Calculated properties

According to rev-vdW-DF2//r²SCAN+rVV10, the removal of one surface atom as RuCl4(g) on Cl-adsorbed Ru(0001) (θ = 11.9 Cl/nm², initially adsorbate-free surface) (in-plane supercell area: 0.76 nm2) (remark: not checked against measurements; an upper bound) has a ΔE_removal at the most favorable site found, with any ligands drawn from the surface of 4.09 eV.
At the ωB97M-V//ωB97X-D3(BJ) level, the vapor-phase ligand metathesis of RhCl(PF3)2 with Al(CH3)3 giving Rh(CH3)(PF3)2 and Al(CH3)2Cl shows an Eckart tunneling correction factor for the highest transition state at 100 °C of 1, an Eckart tunneling correction factor for the highest transition state at 200 °C of 1, an Eckart tunneling correction factor for the highest transition state at 300 °C of 1 and an Eckart tunneling correction factor for the highest transition state at 400 °C of 1.
At the RPBE//r²SCAN+rVV10 level, the reaction Ge2H6(g) → GeH3* + GeH3* (dissociative adsorption; the two halves go to facing atoms of two dimer rows) at whichever two nearby dimer atoms give the lowest path (bare Si and bare Si) on clean Si(001)-2×1, strained by +3.0% in its plane (2.51 nm² cell) (remark: not checked against measurements) shows an E_ads before reaction (negative = bound) of 0.07 eV and a reaction energy at the most stable site found, from separated reactants to product of -1.80 eV.
According to r²SCAN+rVV10 on rev-vdW-DF2 geometries, an ordered monolayer of the phosphonic acid C11H23O3P (R-PO(OH)2 → RPO3H* + ½ H2, R = undec-10-enyl) on clean Co(0001) (remark: this kind of calculation missed its lab check) has a surface density that minimises the energy per adsorbed molecule (3.17, 3.81 and 4.76 compared) of 3.81 molecules/nm².